With transition-state theory on optB88-vdW//r2SCAN+rVV10, we obtain for the reaction C4H11O3Si* + H* → C4H10 + H2O3Si* at a full inhibitor layer of butyltrihydroxysilane (bound by Si(nBu)(OH)3 → SiC4H11O3* + H*; 2.8 per nm²) on SiOCH, modeled as methylated amorphous SiO2 with 2.8 Si-CH3 and 1.4 OH per nm² (cell footprint 1.45 nm²) (remark: r2SCAN+rVV10 missed its lab check on layers' densities and losses; one patch of a glass that a learned potential made; the slab may have a lower form) a lg(r_net / s⁻¹) per site, competing pathways excluded, T = 150 °C of -16.8, a lg(r_net / s⁻¹) per site, competing pathways excluded, T = 250 °C of -11.1, a lg(r_net / s⁻¹) per site, competing pathways excluded, T = 350 °C of -7.3 and a lg(r_net / s⁻¹) per site, competing pathways excluded, T = 450 °C of -4.5.